1. P21/c ZrO2 with 6.25% of the cations replaced by Cr, charge-balanced by O vacancies at 1.56% site concentration, stress-free, Zr30Cr2O63 SQS supercell, one configuration: r2SCAN+rVV10 average Bader charge of Cr 1.87 e, average Bader charge of Zr 2.68 e, average Bader charge of O -1.33 e
2. Cr-doped, O-deficient tetragonal HfO2 (P42/nmc) with Cr on 18.8% of cation sites and compensating vacancies on 4.69% of O sites, stress-free, Hf26Cr6O61 SQS supercell, one configuration: r2SCAN+rVV10 (remark: the tetragonal cell is distorted, and is tetragonal only on average) average Bader charge of Cr 1.87 e, average Bader charge of Hf 2.72 e, average Bader charge of O -1.34 e